Calculated properties

1. low-density amorphous InGaZnO4 (4.75 g/cm³), In atom (bonded to 4 O; to 5 O without the defect; 3.41 Å from the defect) at an O vacancy holding two H (charge +2; as one H on metal and a hydroxyl; the missing O was bonded to 2 In, 1 Ga and 1 Zn; nearest metals Zn at 2.0 Å, Ga at 2.1 Å, In at 2.6 Å, In at 2.7 Å and Ga at 3.3 Å): r2SCAN (remark: such values missed their lab check, which had only other elements; a learned potential made the glass) quadrupole coupling C_Q of ¹¹⁵In -237 MHz, field-gradient asymmetry η 0.48